Computed values

According to PBEsol, Be3 Mn12 Nb8 Zn1 (001) (P2/m, monoclinic) (without spin polarization) has a surface formation energy of 3.0 J/m^2.

At the r2SCAN level, Cr4 N4 Sr1 (130) (I4/m, tetragonal) shows a surface formation energy of 1.4 J/m^2.